Simulation summary

Q: What does r2SCAN+rVV10+SOC give for FeGa2Si (P63/mmc) (-3.6% biaxial strain in the (0001) plane)?
A: The DOS near E$_{F}$ (about ±0.2 eV) is 0.384 states/eV per atom, the E(ε) − E(0) is 47.49 meV atom⁻¹ and the mean in-plane stress (negative in compression) is -17.03 GPa.